DFT results

Task: estimate the DFT-r2SCAN result for Ag5InO4 [P2/m].
Answer: mean distance from the Ag site to its first shell of neighbours 2.625 Å